Compound & Space group & System & Functional & Remark & Result \\
\hline
polar orthorhombic HfO2 & Pca2_1, no. 29 & Ta_Hf, spin magnetic moments of 0 and 1 μB in charge states -3 and -4, respectively & HSE06 & such values missed their lab check & luminescence band width at 0 K for capture of a hole by the defect with charge -4 0.40 eV \\
β-Si3N4 & P6_3/m, no. 176 & Ag_i, spin magnetic moments of 1 and 0 μB in charge states 0 and -1, respectively & DD-r2SCAN & such values missed their lab check & emission bandwidth at 0 K for electron capture by a center of charge 0 0.48 eV; luminescence band width at 0 K for capture of a hole by the defect with charge -1 0.61 eV \\
sapphire (Al2O3) & - & Cr_Al, spin magnetic moments of 1 and 2 μB in charge states +2 and +1, respectively & HISS & such values missed their lab check & emission bandwidth at 0 K for electron capture by a center of charge +2 0.79 eV \\
HfZrO4 & Pc & Cu on Hf's site, net spin 2 μB at charge -1 and 1 μB at charge -2 & HSE06 & such values missed their lab check & emission bandwidth at 0 K for electron capture by a center of charge -1 0.55 eV \\
wurtzite GaN & P63mc & Mo on Ga's site, net spin 0 μB at charge +3 and 1 μB at charge +2 & HSE06 & such values missed their lab check & emission bandwidth at 0 K for electron capture by a center of charge +3 0.46 eV \\
quartz (SiO2) & P3_221, no. 154 & Ir_Si, spin magnetic moments of 0 and 1 μB in charge states +1 and 0, respectively, metastable in charge state 0 & DD-r2SCAN & a lower electronic state was found; such values missed their lab check & luminescence band width at 0 K for capture of a hole by the defect with charge 0 0.58 eV \\
diamond cubic Si & Fd-3m & interstitial Ir, net spin 0 μB at charge +1 and 1 μB at charge 0 & DD-r2SCAN & the spin is unsure; such values missed their lab check & emission bandwidth at 0 K for electron capture by a center of charge +1 0.09 eV; luminescence band width at 0 K for capture of a hole by the defect with charge 0 0.08 eV \\
4H-SiC & - & Hg_Si, at a hexagonal (h) Si lattice site, total spin moment 3 μB in the +1 charge state and 2 μB in the 0 charge state & DD-r2SCAN & such values missed their lab check & emission bandwidth at 0 K for electron capture by a center of charge +1 0.32 eV; luminescence band width at 0 K for capture of a hole by the defect with charge 0 0.30 eV \\
C & Fd-3m & Ni on C's site, net spin 2 μB at charge 0 and 3 μB at charge -1 & HSE06 & the spin is unsure; such values missed their lab check & emission bandwidth at 0 K for electron capture by a center of charge 0 0.24 eV; luminescence band width at 0 K for capture of a hole by the defect with charge -1 0.22 eV \\
InGaZnO4 & P2/m & Se on O's site, with its cations ordered, on the O site with 1 Ga + 3 In neighbours at a mean 2.15 Å, net spin 1 μB at charge +1 and 0 μB at charge 0, in a metastable form at charge +1 & HISS & one charge is never the lowest (negative U); such values missed their lab check & emission bandwidth at 0 K for electron capture by a center of charge +1 0.49 eV \\
β-Ga2O3 & - & Te_O, O site surrounded by 3 Ga atoms averaging 1.91 Å away, m_tot(q = +2) = 0 μB, m_tot(q = +1) = 1 μB & HISS & a lower electronic state was found; one charge is never the lowest (negative U); one vibration describes it poorly; the host also self-traps holes; such values missed their lab check & luminescence band width at 0 K for capture of a hole by the defect with charge +1 0.42 eV \\
zinc-blende GaP & F-43m & Au on Ga's site, net spin 1 μB at charge -1 and 0 μB at charge -2 & HSE06 & such values missed their lab check & emission bandwidth at 0 K for electron capture by a center of charge -1 0.13 eV; luminescence band width at 0 K for capture of a hole by the defect with charge -2 0.13 eV \\
zinc-blende Si0.5Ge0.5 & F-43m, no. 216 & Y_Si, ordered compound, not a random alloy, M_tot(q = 0) = 1 μB, M_tot(q = -1) = 0 μB & HISS & such values missed their lab check & luminescence band width at 0 K for capture of a hole by the defect with charge -1 0.11 eV \\
diamond-cubic Ge & Fd-3m, no. 227 & interstitial vanadium, spin magnetic moments of 3 and 4 μB in charge states +2 and +1, respectively & DD-r2SCAN & such values missed their lab check & emission bandwidth at 0 K for electron capture by a center of charge +2 0.04 eV; luminescence band width at 0 K for capture of a hole by the defect with charge +1 0.04 eV \\